DFT results

Q: What does PBEsol ΔSCF on r²SCAN+rVV10 geometries give for a C atom (in C4H13N2Si; bonded to 3 H and N; C-N 1.45 Å; one of 2 alike) of reacted SiH(NMe2)3 (split into C4H13N2Si (on Ga and N) and C2H6N (on Ga)) on bare GaN (10-10) substrate (coverage 1.01 × 10¹⁴ cm⁻²) (remark: not checked against measurements; other products may be lower)?
A: The C 1s core-electron binding energy shift (ΔCEBE) from C attached to 3 H and one N in gaseous (Me2N)3SiH is -0.47 eV.

Task: estimate the HSE06 on r²SCAN geometries result for an O atom (bonded to 2 In, 1 Ga and 1 Zn; to 1 In, 1 Ga and 1 Zn without the defect; 3.42 Å from the defect) at an O vacancy with one H 3.9 Å away (charge -1; as H on metal; the missing O was bonded to 1 In, 2 Ga and 1 Zn; the metals nearest to the vacant site are Zn at 1.5 Å, Ga at 1.8 Å, Ga at 2.1 Å, Zn at 2.6 Å and In at 3.6 Å) in amorphous InGaZnO_x (In/Ga/Zn molar ratio 2/3/1) (remark: such values missed their lab check; a learned potential made the glass; metals trap two of the electrons, and in HSE06 such forms are almost never as stable as charge +1).
Answer: ¹⁷O quadrupolar coupling constant C_Q 3.67 MHz

Task: estimate the r²SCAN on HSE06 geometries result for Fe on Hf's site in HfZrO4 [Pc] (polar orthorhombic phase, Hf and Zr in alternate (001) planes, charge +1, spin 5/2, about C1 symmetry, nucleus: O with 2 Hf at 2.02 to 2.21 Å and 1 Zr at 2.16 Å, 4.0 Å from the atom with the most spin) (remark: a lower, rearranged state exists).
Answer: electric quadrupole interaction constant eQV_zz/h of O-17 1.81 MHz and integrated spin magnetization in the atom's Voronoi volume 0.095 electrons

Q: What does DD-PBE0 on HSE06 geometries give for a Zr dopant on a Hf site neighboring an In dopant on a Hf site in m-hafnium oxide (charge +1, spin 1, about C1 symmetry, nucleus: In with 6 O at 2.08 to 2.33 Å, part of the defect, 2.2 Å from the atom with the most spin)?
A: The ¹¹⁵In nuclear quadrupole coupling constant is 124 MHz and the integrated spin magnetization in the atom's Voronoi volume is -0.003 electrons.

Q: What does r²SCAN + Kubo-Greenwood on PBEsol geometries give for randomly distributed substitutional Mg on Al sites in copper dialuminide [I4/mcm, no. 140] (11.9 defects per 100 lattice sites, i.e. 18% of the Al sublattice, static lattice, directionally averaged)?
A: The ρ_0 is 21.3 μΩ cm and the concentration-normalised residual resistivity of the defects is 1.8 μΩ cm per % of sites.

Q: What does ωB97X-D3(BJ) give for the gas-phase ligand exchange GeH3Cl + BH3 → GeH4 + BH2Cl?
A: The 298 K reaction entropy at 1 bar is -0.4 J/(mol K) and the zero-point energy correction to the reaction enthalpy is 0.2 kJ/mol.

Q: What does r2SCAN give for cobalt aluminide [Pm-3m, no. 221] ([111] tensile test under a steady hydrostatic tensile preload of 2 GPa, otherwise free to deform, stress and strain zeroed after preloading) (remark: run without spin, though a magnetic state lies lower at the highest stress)?
A: The effective elastic modulus of the slowest sound wave at tensile strain ε = 20% is 19.0 GPa.

Task: estimate the r²SCAN+rVV10//rev-vdW-DF2 result for (CH3)2NNH2* → CH3N(CH2)NH2* + H* on Mo(110) precovered with 4.5 N(CH3)2/nm² (1.12 nm² surface supercell) (remark: the same calculation in rev-vdW-DF2 missed its lab check on clean surfaces' barriers; the barrier may be too high, as the path starts above the reactants' lowest state; the layer rearranges into a higher form than its reference, and a lower one may exist).
Answer: transition-state energy referenced to the vapour-phase reactant 0.26 eV and TS energy shift, covered minus clean surface, gas-referenced 1.71 eV

Q: What does rev-vdW-DF2//r²SCAN+rVV10 give for the reaction Sn-O-H* + InMe3 → Sn-O-InMe2* + CH4 (next cycle's ligand exchange; following O-H* + SnCl4 → O-SnCl3* + HCl and then O-SnCl3* + H2O → O-SnCl2(OH)* + HCl and then O-SnCl2(OH)* + H2O → O-SnCl(OH)2* + HCl and then O-SnCl(OH)2* + H2O → O-Sn(OH)3* + HCl; the grafted Sn is bonded to one O and one OH of the surface) on α-cristobalite SiO2(101) surface with 4.9 single silanol groups/nm² (1.63 nm² surface cell) (remark: not checked against measurements; the starting surface has a lower form)?
A: The reactant E_ad (negative for exothermic adsorption) is -0.83 eV.

Q: What does ωB97M-V/SMD//B3LYP-D4 with 12 explicit outer waters give for the neutral complex [WO(H2PO4)(OH)2(H2O)2] in water (octahedral, doublet, ligand bound by 1 phosphoryl O, protonated at phosphoryl O ×2; ligand, in any protonation state: phosphate) (remark: a structure keeps a stray imaginary mode)?
A: The net intrinsic atomic orbital charge of the outer-sphere water molecules is 0.27 e.

Q: What does HSE06 give for a Ba dopant on an Al site in cubic aluminum phosphide?
A: The nearest-neighbour Ba–P distance, charge state +1 is 2.89 Å, the distance of the Ba atom from the lattice site, charge +1 is 1.07 Å, the nearest-neighbour Ba–P distance, charge state 0 is 2.81 Å, the distance of the Ba atom from the lattice site, charge 0 is 0.90 Å, the nearest-neighbour Ba–P distance, charge state -1 is 2.83 Å and the distance of the Ba atom from the lattice site, charge -1 is 0.66 Å.

Task: estimate the HSE06 result for a Pd dopant on a Zr site in monoclinic zirconia (charge +2, spin 1, about C1 symmetry, nucleus: O with 4 Zr at 2.16 to 2.33 Å, 3.99 Å from the atom with the most spin) (remark: a lower, rearranged state exists).
Answer: Fermi contact hyperfine coupling a_iso of ¹⁷O -3.19 MHz, A_dip(¹⁷O) (A∥ = A_iso + 2A_dip) -2.49 MHz, electric quadrupole interaction constant eQV_zz/h of O-17 -0.82 MHz, electric field gradient asymmetry parameter 0.81, integrated spin magnetization in the atom's Voronoi volume 0.025 electrons and s-orbital spin population in the atom's PAW sphere 0.001 electrons

Q: What does rev-vdW-DF2 give for the surface reaction N(CH3)2_ads → CH3NCH2_ads + H_ads on single-crystal Pt(111) (remark: not checked against measurements)?
A: The energy of reaction with all species adsorbed separately is -0.47 eV.

Q: What does r²SCAN+rVV10 give for 9.8 Cl atoms nm⁻² on initially bare Si0.5Ge0.5(100) with p(2×2) buckled dimers (surface unit cell of 1.23 nm²) (remark: a rebuilt layer, which a real surface needn't reach; one random arrangement of the alloy)?
A: The mean atoms-in-molecules (AIM) charge by Bader partitioning for added Cl with Si coordination number 1 is -0.76 e and the mean bonded Cl-Si interatomic distance, added Cl attached to 1 Si is 2.057 Å.

Q: What does RPBE on r²SCAN geometries give for a Pt dopant on a P site in molybdenum phosphide [P-6m2, no. 187] (remark: not checked against measurements)?
A: The solution energy of Pt relative to bulk Pt and bulk P is 2.83 eV.

Task: estimate the HSE06-D3(BJ)//r²SCAN+rVV10 result for the reaction O-AlMe(OiPr)* + O3 → O-AlMe(OCMe2-OOOH)* (oxidant's insertion; following O-H* + AlMe2(OiPr) → O-AlMe(OiPr)* + CH4; the grafted Al is bonded to one O and one OH of the surface) on hydroxyl-terminated α-Al2O3(0001), 15.3 bridging OH per nm² (surface cell area 1.37 nm²) (remark: not checked against measurements; a barrierless path may exist; a higher saddle may lie on the way; a lower path may exist; a spin crossing wasn't calculated; an electron probably moves on adsorption; its electronic state is in doubt; one determinant describes ozone poorly; the surface has already gained unpaired spins).
Answer: surface reaction barrier from the adsorbed reactant, E_act 0.95 eV

Q: What does PBE0-D3(BJ)//ωB97X-D3(BJ) give for the reactant complex of the gas-phase oxidative addition Co(CO)3 + CH4 → CoH(CH3)(CO)3 (doublet) (remark: not checked against measurements)?
A: The ΔH(298 K) relative to separated reactants is 2.3 kJ/mol.

Task: estimate the r²SCAN on HSE06 geometries result for a Hf dopant on an Al site in wurtzite aluminum nitride (charge -1, spin 1, about Cs symmetry, nucleus: Al with 4 N at 1.81 to 1.90 Å, 3.24 Å from the atom with the most spin, mean of 2 alike) (remark: the ground state is unsure).
Answer: integrated spin magnetization in the atom's Voronoi volume 0.020 electrons

Q: What does HSE06 give for a substitutional Se dopant neighboring a substitutional S dopant in diamond cubic silicon [Fd-3m, no. 227] (most favourable atomic arrangement for each defect charge)?
A: The formation energy relative to the unstrained crystal at -1.5% hydrostatic volume strain, defect charge 0 is 26 meV, the formation energy relative to the unstrained crystal at +1.5% hydrostatic volume strain, defect charge 0 is -30 meV, the formation energy relative to the unstrained crystal at -2% biaxial strain in the (001) plane, most stable orientation, defect charge 0 is -78 meV, the strain-induced shift in formation energy for the lowest-energy defect orientation, uniaxial stress along [110], -1% strain, q = 0 is -36 meV and the strain-induced shift in formation energy for the lowest-energy defect orientation, uniaxial stress along [110], +1% strain, q = 0 is -38 meV.

Task: estimate the r²SCAN+rVV10 result for SiH2Cl2 on fluorinated MgO(111) exposing 13.1 bridging F per 100 Å² (molecularly adsorbed at 1.09 per nm²).
Answer: distortion energy of the surface on adsorption 0.00 eV, adsorbate distortion energy 0.00 eV, ΔE_int of the deformed adsorbate and slab -0.28 eV, dispersion component of the adsorption energy from the nonlocal correlation functional -0.20 eV, zero-point energy change upon adsorption (ΔZPE) 0.01 eV and highest harmonic vibrational frequency of the adsorbate 2281 cm^-1

Task: estimate the DD-RSH-CAM result for Mn at an interstitial site in argutite (germanium dioxide) (remark: a lower state may be missing; a further charge may be stable; this method missed its lab check).
Answer: maximum stable charge state, q_max 5 e and lowest stable charge state 0.00 e

Q: What does r2SCAN give for an added La atom in a-SiCN:H (H content 21 at.%) (charge state q = +2, lowest-energy site per supercell, averaged over supercells) (remark: this method missed its lab check; the glass is a bond-switching model; the guest binds to a flaw of the glass in some cells; charge or spin leaves the guest in some cells)?
A: The d_NN of La is 2.29 Å.

Q: What does r2SCAN give for Cl_i in a-Ga-Zn-O (Ga:Zn = 2:1) (mean over sites, Fermi level at the conduction band minimum, against ½Cl2) (remark: a learned potential made the glass; not checked against measurements)?
A: The formation energy of the defect in the -1 charge state is -1.38 eV.

Task: estimate the RPBE//rev-vdW-DF2 result for the elementary step Hf(NH2)I4* → Hf(NH2)I3* + I* at the Hf/N-terminated (100) surface of HfN.
Answer: reaction barrier measured from the adsorbed reactant 0.28 eV

Q: What does optB88-vdW//rev-vdW-DF2 give for the reaction MoO2Cl* → MoO2* + Cl* on Si-terminated Mo3Si(110) precovered with 8.9 O per nm² (1.35 nm² cell) (remark: the same calculation in rev-vdW-DF2 missed its lab check on clean surfaces' barriers; the surface itself rearranges; the layer rearranges into a higher form than its reference, and a lower one may exist; the layer has a lower arrangement that the search missed)?
A: The reaction barrier measured from the adsorbed reactant is 0.98 eV.

Task: estimate the RPBE//rev-vdW-DF2 result for I loss from SiI3OCH3* to give SiI2OCH3* and I* on the Si-terminated (10-12) facet of NbSi2 already carrying 11.7 O adatoms per nm² (1.53 nm² surface supercell) (remark: the layer has a lower arrangement that the search missed; the surface itself rearranges; the layer rearranges into a higher form than its reference, and a lower one may exist; may include a further rebuilding of the surface; any barrier to entering the layer is left out).
Answer: transition-state energy referenced to the vapour-phase reactant 1.23 eV

Q: What does r2SCAN give for a vacant C site neighboring a Sc dopant on a Si site in 4H-silicon carbide (hk configuration, C(h) and Si(k) sites, total magnetic moment 0 μ_B for q = -1 and 1 μ_B for q = -2) (remark: the spin is unsure)?
A: The configuration-coordinate difference ΔQ between the q = -1 and q = -2 equilibrium geometries is 1.26 amu^½ Å and the largest atomic displacement between the -1 and -2 charge states is 0.11 Å.

Task: estimate the BEEF-vdW on rev-vdW-DF2 geometries result for an ordered monolayer of the phosphonic acid C6H7O3P (R-PO(OH)2 → RPO3H* + ½ H2, R = phenyl) on adsorbate-free Al(111) surface (molecular coverage 4.84 nm⁻², 2 per periodic cell) (remark: this kind of calculation missed its lab check; such changes were mostly too negative; a thicker slab binds a little more weakly).
Answer: change in work function after coating (Δφ) -1.95 eV

Q: What does PBEsol on r²SCAN+rVV10 geometries give for perovskite SrTiO3:Nd,Al (2 Nd_Sr + 2 Al_Ti per 8 f.u.) (solid solution modeled by a single SQS, zero applied stress, Cm space group, a ≤ b ≤ c in pseudocubic notation) (remark: not checked against measurements)?
A: The mean Z*_aa(O) is -2.97 e, the average Born effective charge of O along the b axis is -2.94 e and the ⟨Z*_cc⟩ of O is -2.94 e.

Task: estimate the r²SCAN + T-matrix and Boltzmann transport result for an Ir dopant on a Ga site in beta-gallium oxide [C2/m, no. 12] (octahedral Ga site, neutral charge state, defect concentration 1 × 10²⁰ cm⁻³, directionally averaged) (remark: this method missed its lab check).
Answer: phonon thermal conductivity at room temperature with the defect's mass mismatch but unchanged force constants 15.5 W/mK and LTC at room temperature with the defect modelled solely by changes in interatomic force constants 17.9 W/mK

Task: estimate the r²SCAN+rVV10 result for a free-standing h-BN monolayer with one B vacancy and one H atom on its surface (remark: barely checked against measurements).
Answer: E_ads at the preferred site (vs. isolated atom, > 0 if bound) 5.06 eV, relative energy at the most stable site, ½ H2 reference -2.73 eV and deepest-site energy referenced to an adatom on the defect-free sheet -4.99 eV

Q: What does HSE06 give for interstitial H near the interface of Si3N4 on the polar faces of GaN (5.0 Å into the amorphous Si3N4 from interface 1, the Ga face, (0001), of GaN against Si3N4, bonded to 1 N at charge +1, bonded to 1 Si at charge -1) (remark: one site in one model)?
A: The net spin magnetic moment in charge state -1 is 0.00 μ_B, the shortest bond distance from the H atom, to a neighbouring Si, charge state -1 is 1.508 Å and the IAO partial charge on H (charge state -1) is -0.26 e.